GaInSe$_{2}$ (#160), on the lattice of InGaS2 by r2SCAN+D3(BJ) => calculated band gap 1.19 eV
molybdic oxide-II (#11) by LDA => calculated band gap 1.27 eV; vs expt.: MoO3 (Pnma): band gap = 2.9 eV (direct)
SnSiC$_{2}$ (#115), on the lattice of GeSiC2 by r2SCAN0 => calculated band gap 2.82 eV
Rb2Pd3S4 (Fddd) by LAK => calculated band gap 1.60 eV
layered hexagonal aluminum nitride, +1.5% biaxial strain in the (10-10) plane by HSE06@PBE => calculated band gap 4.33 eV; vs expt.: unstrained AlN (2H, P63mc): band gap = 6.2 eV (direct)
AlGa$_{3}$P$_{4}$ (#156) by GW (G0W0@PBEsol) => calculated band gap 2.08 eV
NiIrSi (#194) by PBEsol => calculated band gap 0.00 eV
WSnO$_{5}$ (#31) by PBEsol => calculated band gap 0.75 eV
Ge$_{2}$CO$_{6}$ (#21) by PBE => calculated band gap 3.20 eV
BiZnPbBr (#187) by LDA => calculated band gap 0.00 eV
AlInSc$_{2}$N$_{4}$ (#119), +1.6% biaxial strain in the (100) plane, other dimensions held by GW (G0W0@PBEsol) => calculated band gap 2.70 eV
CdPbTe$_{2}$ (#140) by HSE06@PBE => calculated band gap 0.61 eV
Cu$_{2}$O (dicopper oxide) (#224) by HSEsol => calculated band gap 2.05 eV; vs expt.: band gap = 2.2 eV (cuprite)
In2AlGaO6 (P-6m2) by HSE06@PBE => calculated band gap 3.45 eV
Pt$_{2}$Sn$_{2}$S$_{7}$Se (#156), -1.5% biaxial strain in the (0001) plane by HSE06@PBE (remark: doubtful: the step to a band edge, which was taken from another method's bands, may not hold here) => calculated band gap 1.28 eV
wurtzite GaN (P63mc) by LDA (VWN) => calculated band gap 1.72 eV; vs expt.: band gap = 3.4 eV (hexagonal)
HgCdPBr (#25), +1% uniaxial strain along [010] by HSE06@PBE => calculated band gap 1.64 eV
h-boron nitride (#194), +3% biaxial strain in the (0001) plane, other dimensions held by GW (G0W0@PBEsol) => calculated band gap 4.72 eV; vs expt.: unstrained BN (hexagonal, P63/mmc): band gap = 6.4 eV (approximate)
TaHfCSi (#160), +1.2% biaxial strain in the (0001) plane by PBE => calculated band gap 0.00 eV
Mg3ZnO4 (Cmmm), +1.2% biaxial strain in the (001) plane by PBEsol => calculated band gap 3.16 eV
VTa$_{3}$Se$_{10}$ (#38) by PBEsol => calculated band gap 0.16 eV
PbS (P63/mmc) by mBJ => calculated band gap 2.14 eV; vs expt.: PbS (NaCl type, Fm-3m): band gap = 0.42 eV (300 K, direct)
CSi$_{3}$O$_{8}$ (#5) by PBE => calculated band gap 5.96 eV
Cd$_{2}$SSe, 2D form by HSE06 => calculated band gap 1.05 eV